formula, symmetry, functional, E_f [eV per atom]
Sn2TiO4, P42/mbc, r2SCAN meta-GGA, -2.2